DFT results

Compound  Theory  Remark  Result
O vacancy in amorphous In2O3 (in cells of 150 atoms)  DD-PBE0  a learned potential made the glass; not checked against measurements; leaves out sites that trap nothing; some of its traps are shallow in r2SCAN, and may ionise in a larger cell  standard deviation over sites of the transition level (+2/0) 0.29 eV; standard deviation over sites of the transition level (+2/0, after any downhill hop at each charge) 0.18 eV
O-site vacancy in 14:1 In:W amorphous oxide (cation atomic ratio)  HSE  a learned potential made the glass; not checked against measurements; the RPA puts such levels lower in energy; single trapped electrons weren't searched, and may be lower in hybrids; some of its traps are shallow in r2SCAN, and may ionise in a larger cell; leaves out sites that trap nothing; at some sites another trap is over 1 eV lower  standard deviation over sites of the transition level (+2/0) 0.57 eV; standard deviation over sites of the transition level (+2/0, after any downhill hop at each charge) 0.49 eV; standard deviation over sites of the transition level (+2/0, with both charges kept at one site) 0.29 eV
an O vacancy in amorphous In-Sn oxide (In:Sn = 1:1)  r²SCAN  a learned potential made the glass; not checked against measurements; the RPA puts such levels lower in energy; some of its traps are shallow in r2SCAN, and may ionise in a larger cell  standard deviation over sites of the transition level (+2/0) 0.35 eV; standard deviation over sites of the transition level (+2/0, after any downhill hop at each charge) 0.18 eV; standard deviation over sites of the transition level (+2/0, with both charges kept at one site) 0.26 eV
V_OH defect (one H inside an O vacancy) in a-In-Ga-Mg-O with In:Ga:Mg = 1:1:1  DD-PBE0  a learned potential made the glass; not checked against measurements; some of its traps are shallow in r2SCAN, and may ionise in a larger cell  standard deviation over sites of the transition level (+1/-1) 0.31 eV; standard deviation over sites of the transition level (+1/-1, after any downhill hop at each charge) 0.29 eV
interstitial O in amorphous Ga-Zn oxide (Ga:Zn = 5:1)  HSE  a learned potential made the glass; not checked against measurements, and a related check on crystals missed  standard deviation over sites of the transition level (0/-2) 0.18 eV; standard deviation over sites of the transition level above valence band (0/-2) 0.17 eV
H_i defect in amorphous In-Ga-Zn oxide, cation ratio In:Ga:Zn = 10:1:1  HSE  a learned potential made the glass; not checked against measurements; the RPA puts such levels lower in energy  standard deviation over sites of the transition level (+1/-1, counting only the hydride at -1) 0.22 eV
an O vacancy in amorphous In-Hf-Zn oxide (In:Hf:Zn = 3:1:2)  HISS  a learned potential made the glass; not checked against measurements; some of its traps are shallow in r2SCAN, and may ionise in a larger cell; leaves out sites that trap nothing; at some sites another trap is over 1 eV lower  standard deviation over sites of the transition level (+2/0) 0.54 eV; standard deviation over sites of the transition level (+2/0, after any downhill hop at each charge) 0.45 eV; standard deviation over sites of the transition level (+2/0, with both charges kept at one site) 0.40 eV
H_i defect in amorphous In-Mg-Zn oxide, cation ratio In:Mg:Zn = 3:1:2  r²SCAN  a learned potential made the glass; not checked against measurements; the RPA puts such levels lower in energy  standard deviation over sites of the transition level (+1/-1, counting only the hydride at -1) 0.24 eV
V_OH defect (one H inside an O vacancy) in a-Ga-Sn-Zn-O with Ga:Sn:Zn = 1:2:4  HISS  a learned potential made the glass; not checked against measurements; some of its traps are shallow in r2SCAN, and may ionise in a larger cell; at some sites another trap is over 1 eV lower  standard deviation over sites of the transition level (+1/-1) 0.29 eV; standard deviation over sites of the transition level (+1/-1, after any downhill hop at each charge) 0.33 eV
single H trapped at an O vacancy in amorphous In–Si–O with an In:Si cation ratio of 5:1  HSE06 (relaxed in HSE06)  a learned potential made the glass; not checked against measurements; the RPA puts such levels lower in energy; some of its traps are shallow in r2SCAN, and may ionise in a larger cell; leaves out sites that trap nothing; at some sites another trap is over 1 eV lower  standard deviation over sites of the transition level (+1/-1) 0.34 eV; standard deviation over sites of the transition level (+1/-1, after any downhill hop at each charge) 0.34 eV